First-principles data

- an O vacancy near the interface of SiO2 on relaxed Si0.25Ge0.75(001), 1.5 Å into the amorphous SiO2 from interface 1, at a site bonded to 2 Si: HSE06 (remark: one site in one model; shallow levels aren't counted) stable charge across the gap of Si0.25Ge0.75 0.00 e